Sb2O2(SO4) (P21212) was studied in r²SCAN, where its refractive indices for light polarised (along a) equals 1.930, its refractive indices for light polarised (along b) equals 1.954 and its refractive indices for light polarised (along c) equals 1.811.

SnMnCu$_2$Te$_3$S (Cm, no. 8) (T/K = 300) was studied in r2SCAN+rVV10, where its frequency below which heat is carried in 100 nm grains (50%) equals 40 cm-1 and its frequency below which heat is carried in 100 nm grains (90%) equals 76 cm-1.

Within r2SCAN+rVV10, HfZrS$_6$ (hafnium zirconium sulfide) (Pm, no. 6) (T/K = 300) is found to have a median speed (heat carriers along the best direction) of 2.7 km/s and a median lifetime (heat carriers along the best direction) of 27 ps.

Cs$_4$SrSn$_3$Se$_9$ (cesium strontium tin selenide) (R3, no. 146) was studied in r2SCAN and r2SCAN+rVV10, where its electronic permittivity equals 4.91, its ionic permittivity equals 4.04, its refractive index equals 2.22, its birefringence equals 0.000, its reflectance below the gap equals 0.143 and its electronic polarisability equals 80.2 Å³ per formula unit.

Within r²SCAN, MgHfO3 (R-3) is found to have a mean on site force constant (Mg) of 142 N/m, a mean on site force constant (Hf) of 429 N/m and a mean on site force constant (O) of 212 N/m.

Within r²SCAN, matlockite-type barium chloride fluoride (P4/nmm, no. 129) is found to have a mean phonon frequency (Ba) of 100 cm-1, a mean phonon frequency (Cl) of 137 cm-1 and a mean phonon frequency (F) of 229 cm-1.

Within r2SCAN+U, V$_2$P$_3$O$_{12}$ (P$\bar{1}$, no. 2) is found to have an isochoric specific heat at 298 K of 0.698 J/(g K).

AgCd$_2$AlSe$_4$ (silver cadmium aluminum selenide) (I$\bar{4}$2m, no. 121) was studied in r2SCAN+rVV10, where its mean on site force constant (Ag) equals 47 N/m, its mean on site force constant (Cd) equals 90 N/m, its mean on site force constant (Al) equals 170 N/m and its mean on site force constant (Se) equals 129 N/m.